compound & system & functional & remark & energy relative to the wurtzite-type (B4) structure [meV per formula unit] \\
\hline
zincblende AlN with 8.33% of the anion sites occupied by As & Al48N44As4 supercell, zero stress & r2SCAN+rVV10 & not checked against measurements & 44.3 \\
zinc blende AlN with Zn on 25% of the cation sites and Mo on 8.33% of the cation sites & stress-free, one quasi-random Al32Zn12Mo4N48 cell & r2SCAN+rVV10 & not checked against measurements; an electronic state is unsure; a structure has almost no gap, so the k-mesh may be too coarse & -26.0 \\